Simulation summary

CdCeRbSe₃ in #63
functional: r2SCAN+rVV10
me* along a: 9.0 m_e

Cd₂Tl₃F₇ in #139
functional: r²SCAN
effective mass of electrons in the (001) plane: 0.59 m_e
effective electron mass in the c direction: 3.9 m_e

BiPtAlO6 in P-31c
functional: r²SCAN
bulk modulus K: 159 GPa

CuGd₂CsS₄ in #63
functional: r2SCAN+rVV10
me* along a: 0.37 m_e
b-axis electron effective mass: 1.2 m_e
effective electron mass in the c direction: 2.2 m_e

Zn₂Pd₂ZrSc in #164
functional: r²SCAN
CIELAB lightness L*: 78
CIELAB a*: -4
color parameter b*: 4
CIELAB chroma C*: 6

Ga₅Cu₂Sr in #71
functional: r²SCAN
plasma frequency: 5.47 eV
root mean square (RMS) electron velocity on the Fermi surface: 8.70 ×10⁵ m/s
product of resistivity and mean free path: 14.9 ×10⁻¹⁶ Ω m²
ħω_p,min: 4.81 eV
maximum plasma frequency: 6.27 eV
ρλ product along the best axis: 11.6 ×10⁻¹⁶ Ω m²

InAgCu₂ in #225
functional: r²SCAN
E_f: 0.03 eV atom⁻¹

C₁₈H₃₂O₂₂Y₂ in #2
functional: r2SCAN+SOC
r2SCAN+SOC band gap: 2.64 eV

SnZnSbAs in #24
functional: r2SCAN+rVV10
bulk modulus K: 56 GPa

SnAu₈Ca₃ in #160
functional: r²SCAN
Au–Au nearest-neighbor distance: 2.77 Å
minimum Ca–Au interatomic distance: 3.15 Å
minimum Au–Sn interatomic distance: 3.25 Å

SnMn₂Cl₆ in #162
functional: r2SCAN+U+rVV10
number of electrons in occupied 3d states per Mn atom: 5.2
barycentre of the filled part of the Mn 3d band referenced to the valence band edge Ev: -3.20 eV
number of electrons in occupied 5s states per Sn atom: 2.0
barycentre of the filled part of the Sn 5s band referenced to the valence band edge Ev: -4.66 eV
number of electrons in occupied 5p states per Sn atom: 1.3
number of electrons in occupied 3p states per Cl atom: 5.6

CoMnAs in #62
functional: r²SCAN
remark: metallic, and in good metals electrons carry most of the heat
Pugh ratio (K/G): 1.36
longitudinal wave speed cL: 4.78 km s⁻¹
transverse elastic wave velocity vt: 2.91 km s⁻¹
mean acoustic wave velocity: 3.22 km s⁻¹
θD: 405 K
κL,min: 1.1 W/(m·K)

RuCu₂KBr₈ in #2
functional: HSE
theoretical minimum direct energy gap: 0.84 eV

Pt₃Nb₅O in #193
functional: r²SCAN
remark: metallic, and in good metals electrons carry most of the heat
Pugh ratio (K/G): 3.45
longitudinal wave speed cL: 5.20 km s⁻¹
transverse elastic wave velocity vt: 2.38 km s⁻¹
mean acoustic wave velocity: 2.68 km s⁻¹
θD: 320 K
κL,min: 0.89 W/(m·K)

FeZr₆As₂ in #189
functional: r²SCAN
G-modulus: 60.8 GPa
Young's modulus: 156 GPa
Poisson's ratio (μ): 0.29
volumetric mass density: 7.10 g/cm³
bulk modulus B: 120 GPa
universal anisotropic index: 0.45

KNaTl2O2 in Cm
functional: r²SCAN
electron DOS mass mde: 0.69 m_e
NC (300 K): 1.4e+19 cm^-3
gap to the next-higher conduction band: 1.48 eV
valence-band hole effective mass: 1.6 m_e
hole density-of-states effective mass: 2.6 m_e
effective density of states for holes at room temperature: 1.1e+20 cm^-3